| compound | symmetry | system | method | remark | ²⁷Al isotropic hyperfine coupling constant [MHz] | ²⁷Al anisotropic hyperfine constant b (A∥ = a + 2b) [MHz] |
|---|---|---|---|---|---|---|
| w-AlN | - | N vacancy adjacent to Ca on the Al site, charge +1, spin 1/2, about Cs symmetry, nucleus: Al with 4 N at 1.87 to 1.93 Å, 2.97 Å from the atom with the most spin, mean of 2 alike | DD-PBE0 on HSE06 geometries | the isotropic part lacks core polarization | 7.76 | 0.53 |
| argutite (GeO₂) | - | Al on the Ge site adjacent to Al on the Ge site, charge 0, spin 1, about Cs symmetry, nucleus: Al with 6 O at 1.82 to 1.98 Å, part of the defect, 1.98 Å from the atom with the most spin | r²SCAN on HSE06 geometries | the isotropic part lacks core polarization | -12.6 | -0.30 |
| α-Al₂O₃ | - | Cr on the Al site, charge +2, spin 1/2, about C1 symmetry, nucleus: Al with 6 O at 1.82 to 2.05 Å, 2.84 Å from the atom with the most spin | HSE | the isotropic part lacks core polarization | 15.1 | 1.66 |
| ordered Hf₀.₅Zr₀.₅O₂ | #7 | W on the Hf site adjacent to Al on the Zr site, polar orthorhombic phase, Hf and Zr in alternate (001) planes, charge 0, spin 1/2, about C1 symmetry, nucleus: Al with 5 O at 1.81 to 2.06 Å, part of the defect, 3.86 Å from the atom with the most spin | HSE | the isotropic part lacks core polarization | 0.20 | 0.34 |
| β-Ga2O3 | C2/m | Al on Ga's site next to Li on Ga's site, charge +1, spin 3/2, on the Ga site with 4 O at a mean 1.84 Å and the Ga site with 6 O at a mean 2.00 Å, about C1 symmetry, nucleus: Al with 6 O at 1.87 to 2.02 Å, part of the defect, 1.94 Å from the atom with the most spin | PBEsol on HSE06 geometries | the ground state is unsure; the isotropic part lacks core polarization | -7.36 | 0.30 |
| cubic Y₂O₃ | #206 | Al on the Y site adjacent to Al on the Y site, charge +1, spin 1/2, on the Y site with 6 O at a mean 2.28 Å and the Y site with 6 O at a mean 2.28 Å, about C1 symmetry, nucleus: Al with 4 O at 1.82 to 1.88 Å, part of the defect, 3.02 Å from the atom with the most spin | r²SCAN on HSE06 geometries | a lower, rearranged state exists; the isotropic part lacks core polarization | -5.69 | 0.34 |
| wurtzite GaN | P63mc | Al on Ga's site next to Mg on Ga's site, charge 0, spin 1/2, about C1 symmetry, nucleus: Al with 4 N at 1.85 to 1.91 Å, part of the defect, 3.8 Å from the atom with the most spin | r²SCAN on HSE06 geometries | may not be the lowest state of this charge; not fully relaxed; the cell is far too small for this state; the isotropic part lacks core polarization | -3.24 | 0.08 |